We ran r²SCAN on tetragonal SnO2 (P4_2/mnm) (rutile type, tensile loading in the [100] direction, transverse and shear stresses relaxed) (remark: past the first instability in r2SCAN) and found that its deformation energy ΔE at 25% strain in tension is 260.7 meV atom⁻¹, its deformation energy ΔE at 27.5% strain in tension is 303.6 meV atom⁻¹, its deformation energy ΔE at 30% strain in tension is 346.5 meV atom⁻¹, its deformation energy ΔE at 32.5% strain in tension is 388.6 meV atom⁻¹ and its deformation energy ΔE at 35% strain in tension is 429.2 meV atom⁻¹.

When tetragonal SiO2 (P4_12_12) (tetragonal α-cristobalite, [001] tension, other five stress components relaxed) is calculated with r²SCAN (remark: past the first instability in r2SCAN), the deformation energy ΔE at 16.2% strain in tension is 55.5 meV atom⁻¹, the deformation energy ΔE at 17.5% strain in tension is 66.5 meV atom⁻¹, the deformation energy ΔE at 20% strain in tension is 93.4 meV atom⁻¹, the deformation energy ΔE at 22.5% strain in tension is 127.0 meV atom⁻¹, the deformation energy ΔE at 25% strain in tension is 167.7 meV atom⁻¹ and the deformation energy ΔE at 27.5% strain in tension is 215.6 meV atom⁻¹.

When cubic GaSb (F-43m) (tensile axis ∥ [110], all other σij = 0) is calculated with r²SCAN, the deformation energy ΔE at 1% strain in tension is 0.8 meV atom⁻¹, the deformation energy ΔE at 2.5% strain in tension is 4.7 meV atom⁻¹, the deformation energy ΔE at 5% strain in tension is 18.0 meV atom⁻¹, the deformation energy ΔE at 7.5% strain in tension is 38.2 meV atom⁻¹, the deformation energy ΔE at 10% strain in tension is 64.2 meV atom⁻¹ and the deformation energy ΔE at 12.5% strain in tension is 94.6 meV atom⁻¹.

When a periodically ordered alloy containing 1 B_Al per 8 Al lattice sites in AlN (P6_3mc) (wurtzite-type, uncharged Al7BN8 cell in space group P3m1, [0001] tensile loading with all other stresses relaxed to zero) is calculated with r²SCAN (remark: the structure may change to another form before the highest stress), the deformation energy ΔE at 14.4% strain in tension is 161.1 meV atom⁻¹, the deformation energy ΔE at 14.7% strain in tension is 166.5 meV atom⁻¹, the deformation energy ΔE at 15.3% strain in tension is 177.3 meV atom⁻¹, the deformation energy ΔE at 16.6% strain in tension is 200.4 meV atom⁻¹, the deformation energy ΔE at 17.8% strain in tension is 224.5 meV atom⁻¹ and the deformation energy ΔE at 18.4% strain in tension is 237.0 meV atom⁻¹.

When tetragonal ZrAl3 (I4/mmm) (D0₂₃ structure, (010)[100] shear, all other stresses relaxed) is calculated with r²SCAN, the elastic strain energy per atom at a shear strain of 1.4% is 1.2 meV atom⁻¹, the elastic strain energy per atom at a shear strain of 3.5% is 7.3 meV atom⁻¹, the elastic strain energy per atom at a shear strain of 7% is 28.9 meV atom⁻¹, the elastic strain energy per atom at a shear strain of 10.5% is 63.5 meV atom⁻¹, the elastic strain energy per atom at a shear strain of 14% is 109.2 meV atom⁻¹ and the elastic strain energy per atom at a shear strain of 17.5% is 163.7 meV atom⁻¹.

When hexagonal WC (P-6m2) (WC prototype, [0001] compression, all other stresses zero) is calculated with r²SCAN, the elastic strain energy per atom under a compressive strain of 12% is 554.6 meV atom⁻¹, the elastic strain energy per atom under a compressive strain of 14% is 785.5 meV atom⁻¹, the elastic strain energy per atom under a compressive strain of 16% is 1064.8 meV atom⁻¹, the elastic strain energy per atom under a compressive strain of 18% is 1390.8 meV atom⁻¹, the elastic strain energy per atom under a compressive strain of 19% is 1565.1 meV atom⁻¹ and the elastic strain energy per atom under a compressive strain of 20% is 1736.8 meV atom⁻¹.

When a periodically ordered alloy containing 1 Cd_Ga per 8 Ga lattice sites in GaAs (F-43m) (cell formula Ga7CdAs8, SG F-43m, charge 0, shear plane (111), shear direction [11-2], other σij = 0) is calculated with r²SCAN, the elastic strain energy per atom at a shear strain of 1.4% is 0.4 meV atom⁻¹, the elastic strain energy per atom at a shear strain of 3.5% is 2.2 meV atom⁻¹, the elastic strain energy per atom at a shear strain of 7% is 8.8 meV atom⁻¹, the elastic strain energy per atom at a shear strain of 10.5% is 19.6 meV atom⁻¹, the elastic strain energy per atom at a shear strain of 14% is 34.5 meV atom⁻¹ and the elastic strain energy per atom at a shear strain of 17.5% is 53.1 meV atom⁻¹.

When hexagonal HfB2 (P6/mmm) (AlB2-type crystal, [0001] tensile test, cell otherwise free to relax) is calculated with r²SCAN, the deformation energy ΔE at 30% strain in tension is 702.1 meV atom⁻¹, the deformation energy ΔE at 32.5% strain in tension is 787.4 meV atom⁻¹, the deformation energy ΔE at 35% strain in tension is 872.3 meV atom⁻¹, the deformation energy ΔE at 37.5% strain in tension is 956.1 meV atom⁻¹ and the deformation energy ΔE at 40% strain in tension is 1038.3 meV atom⁻¹.

When tetragonal NbAl3 (I4/mmm) (D0₂₂ structure, equibiaxial tension in (001), normal direction relaxed) is calculated with r²SCAN, the energy relative to the unstrained crystal at 12% in-plane biaxial strain is 350.1 meV atom⁻¹, the energy relative to the unstrained crystal at 14% in-plane biaxial strain is 447.0 meV atom⁻¹ and the energy relative to the unstrained crystal at 16% in-plane biaxial strain is 543.1 meV atom⁻¹.

When orthorhombic TiSi2 (Cmcm) (C49 structure with a < c < b, shear stress on (010) along [001] only, all other components zero) is calculated with r²SCAN, the elastic strain energy per atom at a shear strain of 18.5% is 166.2 meV atom⁻¹, the elastic strain energy per atom at a shear strain of 19.2% is 177.5 meV atom⁻¹, the elastic strain energy per atom at a shear strain of 20.1% is 190.1 meV atom⁻¹ and the elastic strain energy per atom at a shear strain of 21% is 202.6 meV atom⁻¹.

We ran r²SCAN on cubic NiAl (Pm-3m) (under (001)[100] shear, all other stress components relaxed) (remark: past the first instability in r2SCAN) and found that its elastic strain energy per atom at a shear strain of 19.2% is 168.5 meV atom⁻¹, its elastic strain energy per atom at a shear strain of 21% is 197.2 meV atom⁻¹, its elastic strain energy per atom at a shear strain of 22.3% is 218.5 meV atom⁻¹, its elastic strain energy per atom at a shear strain of 24.5% is 254.1 meV atom⁻¹ and its elastic strain energy per atom at a shear strain of 28% is 304.8 meV atom⁻¹.

When rhombohedral PtCoO2 (R-3m) (delafossite structure, in shear on (0001) along [01-10], other stresses relaxed) is calculated with r²SCAN, the elastic strain energy per atom at a shear strain of 38.5% is 458.8 meV atom⁻¹ and the elastic strain energy per atom at a shear strain of 42% is 520.1 meV atom⁻¹.

We ran r²SCAN on a periodically ordered alloy containing 1 Be_Ge per 16 Ge lattice sites in Ge (Fd-3m) (cell formula Ge15Be, SG F-43m, charge 0, shear plane (111), shear direction [11-2], other σij = 0) and found that its elastic strain energy per atom at a shear strain of 1.4% is 0.5 meV atom⁻¹, its elastic strain energy per atom at a shear strain of 3.5% is 3.0 meV atom⁻¹, its elastic strain energy per atom at a shear strain of 7% is 11.0 meV atom⁻¹, its elastic strain energy per atom at a shear strain of 10.5% is 23.8 meV atom⁻¹, its elastic strain energy per atom at a shear strain of 14% is 41.2 meV atom⁻¹ and its elastic strain energy per atom at a shear strain of 17.5% is 63.1 meV atom⁻¹.

When an ordered alloy with Mo on 1 of 16 Ru sites in Ru (P63/mmc) (neutral Ru15Mo cell of symmetry P-6m2, in tension along [0001], other stresses relaxed) is calculated with r²SCAN, the deformation energy ΔE at 11% strain in tension is 236.4 meV atom⁻¹, the deformation energy ΔE at 11.4% strain in tension is 249.7 meV atom⁻¹, the deformation energy ΔE at 11.8% strain in tension is 263.4 meV atom⁻¹ and the deformation energy ΔE at 12.5% strain in tension is 289.2 meV atom⁻¹.

When cubic Al3Sc (Pm-3m) (Cu₃Au-type, simple shear on the (110) plane in the [001] direction, other stress components relaxed) is calculated with r²SCAN (remark: past the first instability in r2SCAN), the elastic strain energy per atom at a shear strain of 24.5% is 230.0 meV atom⁻¹, the elastic strain energy per atom at a shear strain of 28% is 287.9 meV atom⁻¹, the elastic strain energy per atom at a shear strain of 31.5% is 349.2 meV atom⁻¹, the elastic strain energy per atom at a shear strain of 35% is 414.6 meV atom⁻¹ and the elastic strain energy per atom at a shear strain of 38.5% is 481.5 meV atom⁻¹.

We ran r²SCAN on a periodically ordered alloy containing 1 Si_In per 8 In lattice sites in InP (F-43m) (electrically neutral F-43m cell of In7SiP8, tensile test along [111], fully relaxed apart from the imposed strain) and found that its deformation energy ΔE at 15% strain in tension is 135.6 meV atom⁻¹, its deformation energy ΔE at 15.6% strain in tension is 145.7 meV atom⁻¹, its deformation energy ΔE at 16.2% strain in tension is 156.2 meV atom⁻¹, its deformation energy ΔE at 17.5% strain in tension is 177.2 meV atom⁻¹, its deformation energy ΔE at 20% strain in tension is 220.3 meV atom⁻¹ and its deformation energy ΔE at 22.5% strain in tension is 258.7 meV atom⁻¹.

We ran r²SCAN on cubic Nb (Im-3m) (under (112)[11-1] shear, all other stress components relaxed) (remark: the structure may change to another form before the highest stress) and found that its elastic strain energy per atom at a shear strain of 4.4% is 3.0 meV atom⁻¹, its elastic strain energy per atom at a shear strain of 5.2% is 4.2 meV atom⁻¹, its elastic strain energy per atom at a shear strain of 6.1% is 5.7 meV atom⁻¹, its elastic strain energy per atom at a shear strain of 7% is 7.7 meV atom⁻¹, its elastic strain energy per atom at a shear strain of 7.9% is 9.4 meV atom⁻¹ and its elastic strain energy per atom at a shear strain of 8.3% is 10.5 meV atom⁻¹.

When tetragonal TiAl3 (I4/mmm) (D0₂₂, ideal shear in the (010)[100] system, relaxed (other stresses zero)) is calculated with r²SCAN, the elastic strain energy per atom at a shear strain of 21% is 257.6 meV atom⁻¹, the elastic strain energy per atom at a shear strain of 24.5% is 330.0 meV atom⁻¹ and the elastic strain energy per atom at a shear strain of 28% is 400.9 meV atom⁻¹.

When CuAl2 (I4/mcm) (C16 structure, in shear on (110) along [1-11], other stresses relaxed) is calculated with r²SCAN, the elastic strain energy per atom at a shear strain of 1.4% is 0.5 meV atom⁻¹, the elastic strain energy per atom at a shear strain of 3.5% is 2.8 meV atom⁻¹, the elastic strain energy per atom at a shear strain of 7% is 10.6 meV atom⁻¹, the elastic strain energy per atom at a shear strain of 10.5% is 22.1 meV atom⁻¹, the elastic strain energy per atom at a shear strain of 14% is 37.6 meV atom⁻¹ and the elastic strain energy per atom at a shear strain of 17.5% is 57.3 meV atom⁻¹.

We ran r²SCAN on tetragonal W5Si3 (I4/mcm) (W5Si3-type, (110)[1-11] shear, other stress components relaxed) and found that its elastic strain energy per atom at a shear strain of 21% is 222.0 meV atom⁻¹, its elastic strain energy per atom at a shear strain of 22.8% is 251.1 meV atom⁻¹ and its elastic strain energy per atom at a shear strain of 24.5% is 280.7 meV atom⁻¹.

We ran r²SCAN on Mo3Si (Pm-3n) (Cr3Si-type structure, in tension along [110], other stresses relaxed) and found that its deformation energy ΔE at 15% strain in tension is 235.2 meV atom⁻¹ and its deformation energy ΔE at 17.5% strain in tension is 297.7 meV atom⁻¹.

When BeSe (F-43m) (in shear on (111) along [-1-12], other stresses relaxed) is calculated with r²SCAN, the elastic strain energy per atom at a shear strain of 21% is 128.2 meV atom⁻¹, the elastic strain energy per atom at a shear strain of 24.5% is 175.2 meV atom⁻¹, the elastic strain energy per atom at a shear strain of 28% is 227.7 meV atom⁻¹, the elastic strain energy per atom at a shear strain of 29.8% is 255.0 meV atom⁻¹, the elastic strain energy per atom at a shear strain of 30.6% is 268.5 meV atom⁻¹ and the elastic strain energy per atom at a shear strain of 31.5% is 280.7 meV atom⁻¹.

We ran r²SCAN on Ti5Si3 (P63/mcm) (Mn5Si3-type structure, in tension along [10-10], other stresses relaxed) and found that its deformation energy ΔE at 1% strain in tension is 1.2 meV atom⁻¹, its deformation energy ΔE at 2.5% strain in tension is 7.2 meV atom⁻¹, its deformation energy ΔE at 5% strain in tension is 27.9 meV atom⁻¹, its deformation energy ΔE at 7.5% strain in tension is 60.2 meV atom⁻¹, its deformation energy ΔE at 10% strain in tension is 102.2 meV atom⁻¹ and its deformation energy ΔE at 12.5% strain in tension is 152.2 meV atom⁻¹.

When cubic CoAl (Pm-3m) (compressed along the [110] axis, cell otherwise free to relax) is calculated with r²SCAN (remark: run without spin, though a magnetic state lies lower at the highest stress), the elastic strain energy per atom under a compressive strain of 12% is 176.2 meV atom⁻¹, the elastic strain energy per atom under a compressive strain of 13% is 202.0 meV atom⁻¹ and the elastic strain energy per atom under a compressive strain of 14% is 227.3 meV atom⁻¹.